Simulation summary

| Crystal | Space group | System | Theory | Atomic volume [Å³/atom] |
|---|---|---|---|---|
| TiRuO4 | Pmn21 | - | MACE-MPA-0 (machine-learned potential) | 10.9 |
| tetragonal TiZrPb2O6 | P4mm | (110)-plane biaxial strain: +1.2% | PET-MAD-S 1.6 (machine-learned potential) | 13.8 |
| bayerite H3AlO3 | - | (100)-plane biaxial strain: -3% | MACE-MPA-0+D3(BJ) (machine-learned potential) | 6.9 |
| orthorhombic FeSbAs | Pmn21 | (001)-plane biaxial strain: +0.5% | PET-OMAD-S (machine-learned potential) | 17.2 |